Computed values

vacuum-separated ZrO₂ (110) slab containing 6 cation planes and constructed from the tetragonal structure (space group P42/nmc), indices for (a, b, c) = (3.6, 3.6, 5.2) Å, 1 H₂O(ads) per 26 Å² on each side
functional: r²SCAN+rVV10
remark: not checked against measurements; it may have no barrier to the lower form; only metastable
surface stress along the 5.08 Å cell edge (tensile positive): 0.21 N/m
in-plane surface stress normal to the 5.08 Å lattice vector (positive = tensile): 1.61 N/m
absolute off-diagonal component of the surface stress tensor, with one axis along the 5.08 Å cell edge: 0.53 N/m